- OsSi (space group Pm-3m, cubic), freestanding [111]-oriented nanowire, 0.94 nm in diameter,, 28 atoms per unit cell, composition Os14Si14, T = 300 K, transport along the wire axis: r2SCAN meta-GGA (remark: not checked against measurements) ballistic conductance G with a rigid -0.2 eV shift of the Fermi level 7.01 G₀, ballistic conductance G with a rigid -0.1 eV shift of the Fermi level 7.48 G₀, ballistic conductance G with a rigid +0.1 eV shift of the Fermi level 5.73 G₀, ballistic conductance G with a rigid +0.2 eV shift of the Fermi level 4.57 G₀
- Os2Al3 (space group I4/mmm, tetragonal), freestanding [100]-oriented nanowire, 1.34 nm in diameter,, 32 atoms per unit cell, composition Al19Os13, T = 300 K, transport along the wire axis: RPBE on rescaled r2SCAN geometries (remark: not checked against measurements; functionals differ widely on its moments; its moments gain little, and may vanish with more k-points) ballistic conductance G with a rigid -0.2 eV shift of the Fermi level 12.2 G₀, ballistic conductance G with a rigid -0.1 eV shift of the Fermi level 12.0 G₀, ballistic conductance G with a rigid +0.1 eV shift of the Fermi level 11.8 G₀, ballistic conductance G with a rigid +0.2 eV shift of the Fermi level 12.8 G₀
- RuAl (space group Pm-3m, cubic), freestanding [110]-oriented nanowire, 1.83 nm in diameter,, 84 atoms per unit cell, composition Al42Ru42, T = 300 K, transport along the wire axis: PBEsol on rescaled r2SCAN geometries (remark: not checked against measurements; functionals differ widely on its moments; the k-mesh may miscount a channel) G_ball 16.2 G₀, ballistic electrical conductance divided by cross-section area 0.476 ×10¹⁵ S/m², ratio of ballistic conductance per cross-sectional area to that of the bulk 0.347, (σ/τ)/(σ/τ)_bulk at equal constant τ 0.112, ballistic conductance fraction max(G↑, G↓)/(G↑ + G↓) 50 %
- Re (space group P63/mmc, hexagonal), freestanding [2-1-10]-oriented nanowire, 1.25 nm in diameter,, longitudinal transport at 300 K, 23 atoms per period: PBEsol on rescaled r2SCAN geometries (remark: not checked against measurements) ballistic conductance G with a rigid -0.2 eV shift of the Fermi level 17.2 G₀, ballistic conductance G with a rigid -0.1 eV shift of the Fermi level 16.4 G₀, ballistic conductance G with a rigid +0.1 eV shift of the Fermi level 18.7 G₀, ballistic conductance G with a rigid +0.2 eV shift of the Fermi level 17.2 G₀